Calculated properties

compound & symmetry & theory & volume [Å³ per atom] \\
\hline
MgCd3SeSTe2 & Cm & DFT-PBEsol & 29.6 \\
BaPbSn$_{2}$O$_{6}$ (barium lead tin oxide) & R32, no. 155 & DFT-r2SCAN & 13.9 \\